{"formula": "bare Ru(0001) surface", "case": "C atom (bonded to N and 3 C; one of 2 alike) of intact adsorbed SiH2(NHtBu)2, θ = 0.63 nm⁻²", "xc": "PBEsol ΔSCF on r²SCAN+rVV10 geometries", "remark": "not checked against measurements; at best metastable, as a reacted form is lower", "core-level C 1s binding-energy shift (relative to C bonded to N and 3 C in gaseous SiH2(NHtBu)2, after adding the adsorbate-free surface's work function) [eV]": -0.54}
{"formula": "hafnium-doped rocksalt ZnO, dopant site fraction 2.08%, compensating cation-vacancy site fraction 2.08%", "case": "zero pressure, one Zn46HfO48 SQS", "xc": "r²SCAN+rVV10", "volume per cation site [Å³]": 19.36}